Computed values

Formula & Case & Theory & Remark & Result \\
\hline
amorphous 1:3:2 indium-gallium-zinc oxide & O atom (bonded to 2 Ga and 2 Zn; 3.53 Å from the defect) at interstitial H (charge -1; as a hydroxyl; nearest metals Ga at 2.4 Å, Zn at 2.5 Å, In at 2.6 Å, Zn at 2.8 Å and Zn at 2.8 Å) & HSE06 on r²SCAN geometries & such values missed their lab check; a learned potential made the glass; metals trap two of the electrons, and in HSE06 such forms are almost never as stable as charge +1 & oxygen-17 quadrupolar coupling C_Q 2.94 MHz \\
non-crystalline Ga-Zn oxide of metal composition Ga:Zn = 2:1 & O atom (bonded to 1 Ga and 2 Zn; 3.18 Å from the defect) at an O vacancy holding one H (charge +1; as H on metal; the missing O was bonded to 2 Ga and 1 Zn; nearest metals Ga at 1.8 Å, Zn at 2.1 Å, Ga at 2.7 Å, Ga at 3.6 Å and Ga at 3.6 Å) & LAK on r²SCAN geometries & such values missed their lab check; a learned potential made the glass & oxygen-17 quadrupolar coupling C_Q 5.56 MHz \\
amorphous In-Ga-Zn oxide (In:Ga:Zn = 2:3:1) & O atom (bonded to 1 In and 2 Ga at 1.81 to 2.12 Å), defect-free, quenched sample 4 & r2SCAN & such values missed their lab check; a learned potential made the glass & oxygen-17 quadrupolar coupling C_Q 4.69 MHz; EFG tensor asymmetry 0.26 \\
amorphous Ga-Zn oxide (Ga:Zn = 1:2) & O atom (bonded to 4 Zn; 3.93 Å from the defect) at interstitial H (charge -1; as H on metal; nearest metals Ga at 1.6 Å, Zn at 1.7 Å, Zn at 2.8 Å, Ga at 3.1 Å and Zn at 3.4 Å) & HSE06 on r²SCAN geometries & such values missed their lab check; a learned potential made the glass; usually not the lowest form at this charge; includes a lasting rearrangement of the glass & oxygen-17 quadrupolar coupling C_Q -1.37 MHz \\
amorphous Ga-Zn oxide (Ga:Zn = 1:1) & O atom (bonded to 2 Ga and 2 Zn; 3.10 Å from the defect) at an O vacancy holding two H (charge +2; as one H on metal and a hydroxyl; the missing O was bonded to 2 Ga and 1 Zn; nearest metals Ga at 1.7 Å, Ga at 1.9 Å, Zn at 2.3 Å, Zn at 2.7 Å and Ga at 3.4 Å) & r2SCAN & such values missed their lab check; a learned potential made the glass; the sign means little, as η is near 1 & oxygen-17 quadrupolar coupling C_Q -2.83 MHz; EFG tensor asymmetry 0.94 \\
non-crystalline In-Zn oxide of metal composition In:Zn = 2:1 & O atom (bonded to 4 In; 3.70 Å from the defect) at an O vacancy holding one H (charge -1; as H on metal; the missing O was bonded to 3 In; nearest metals In at 1.9 Å, In at 2.0 Å, In at 2.7 Å, Zn at 3.0 Å and Zn at 3.1 Å) & r2SCAN & such values missed their lab check; a learned potential made the glass; it may ionize in a larger cell; metals trap two of the electrons, and in HSE06 such forms are almost never as stable as charge +1 & oxygen-17 quadrupolar coupling C_Q 2.41 MHz; EFG tensor asymmetry 0.28 \\
amorphous 5:1:6 indium-gallium-zinc oxide & O atom (bonded to 1 Ga and 2 Zn; 3.09 Å from the defect) at an O vacancy holding one H (charge -1; as H on metal; the missing O was bonded to 3 In and 1 Ga; nearest metals In at 2.2 Å, In at 2.6 Å, Ga at 2.7 Å, In at 2.8 Å and In at 3.3 Å) & HSE06 on r²SCAN geometries & such values missed their lab check; a learned potential made the glass; it may ionize in a larger cell; metals trap two of the electrons, and in HSE06 such forms are almost never as stable as charge +1 & oxygen-17 quadrupolar coupling C_Q 6.13 MHz \\
non-crystalline In-Ga oxide of metal composition In:Ga = 2:1 & O atom (bonded to 2 In and 1 Ga; 2.99 Å from the defect) at an O vacancy holding one H (charge +1; as H on metal; the missing O was bonded to 2 In and 1 Ga; nearest metals Ga at 1.9 Å, In at 2.1 Å, In at 2.2 Å, In at 3.4 Å and In at 3.6 Å) & HSE06 on r²SCAN geometries & such values missed their lab check; a learned potential made the glass & oxygen-17 quadrupolar coupling C_Q -6.52 MHz \\
amorphous In-Ga-Zn oxide (In:Ga:Zn = 1:3:6) & O atom (bonded to 1 Ga and 2 Zn at 1.82 to 1.93 Å), defect-free, quenched sample 7 & HSE06 on r²SCAN geometries & such values missed their lab check; a learned potential made the glass & oxygen-17 quadrupolar coupling C_Q 5.27 MHz \\
non-crystalline In-Zn oxide of metal composition In:Zn = 1:1 & O atom (bonded to 2 In and 1 Zn; 3.00 Å from the defect) at interstitial H (charge -1; as H on metal; nearest metals In at 1.8 Å, In at 2.7 Å, Zn at 2.9 Å, In at 2.9 Å and Zn at 3.5 Å) & HSE06 on r²SCAN geometries & such values missed their lab check; a learned potential made the glass; the structure isn't a minimum in HSE06; usually not the lowest form at this charge & oxygen-17 quadrupolar coupling C_Q -5.50 MHz \\
amorphous 1:2:1 indium-gallium-zinc oxide & O atom (of a hydroxyl; neighbours Ga at 1.89 Å (which has 5 O), Zn at 2.00 Å (4 O); H at 0.976 Å; 0.98 Å from the defect) at interstitial H (charge +1; as a hydroxyl; nearest metals Ga at 2.4 Å, Zn at 2.6 Å, Ga at 2.7 Å, Ga at 3.3 Å and In at 3.4 Å) & HSE06 on r²SCAN geometries & such values missed their lab check; a learned potential made the glass; the sign means little, as η is near 1 & oxygen-17 quadrupolar coupling C_Q -6.12 MHz; EFG tensor asymmetry 0.94 \\
amorphous In-Ga-Zn oxide (In:Ga:Zn = 1:4:1) & O atom (bonded to 1 In, 1 Ga and 1 Zn; 3.06 Å from the defect) at an O vacancy (charge 0; the missing O was bonded to 1 In, 1 Ga and 1 Zn; nearest metals Ga at 1.5 Å, In at 1.8 Å, Zn at 2.5 Å, Ga at 3.3 Å and Ga at 3.5 Å) & LAK on r²SCAN geometries & such values missed their lab check; a learned potential made the glass & oxygen-17 quadrupolar coupling C_Q 4.97 MHz \\